{"formula": "monoclinic Ba3Zn2Si2", "sg": "C2/m, #12", "xc": "DFT-r2SCAN", "mean interband ε″ (800–2500 nm)": 17}
{"formula": "hexagonal Zr4C3As", "sg": "P6_3/mmc, #194", "xc": "DFT-r2SCAN", "mean interband ε″ (800–2500 nm)": 23}